FeF4 (P21/c), element: Fe by PBEsol+U+V (U and V by linear response) => maximum local magnetic moment (PBEsol+U+V) 3.08 Bohr magnetons
MgMnCl4 (P2/m), element: Mn by PBEsol+U+V (U and V by linear response) => maximum local magnetic moment (PBEsol+U+V) 4.48 Bohr magnetons
NiF3 (R-3), element: Ni by PBEsol+U+V (U and V by linear response) => maximum local magnetic moment (PBEsol+U+V) 1.73 Bohr magnetons
FeCO3 (C2/c) by PBEsol+U+V (U and V by linear response) => maximum local magnetic moment (PBEsol+U+V) 3.49 Bohr magnetons